{"formula": "Si–Ge bond cleavage by aqueous OH⁻ in Si(OSiH3)(GeH3)2-GeH3 (a cluster model of SiGe beneath its native oxide)", "case": "associative pathway, 3 additional explicit waters, etchant concentration 1 mol/L", "xc": "ωB97M-V/C-PCM//B3LYP-D4", "remark": "this method missed its lab check; in ωB97M-V/SMD it lies below a neighboring minimum, so is no barrier from that side", "ΔG_TS1 referenced to the separate reactants (Si–O bond making and H transfer, T = 25 °C) [kJ mol⁻¹]": 29.8}
{"formula": "Si-Ge bond oxidation in an aqueous medium with H2O2 as the oxidizing agent (SiGe represented by a SiH(SiH3)2-GeH3 cluster)", "case": "with 3 extra water molecules treated explicitly, 1 mol L⁻¹ etchant, oxidation via a multistep mechanism", "xc": "ωB97M-V/C-PCM//B3LYP-D4", "remark": "this method missed its lab check; in ωB97M-V/SMD it lies below a neighboring minimum, so is no barrier from that side", "ΔG(separated reactants → TS1) for Si-O formation with 2 H transfers at 25 °C [kJ mol⁻¹]": 107.8}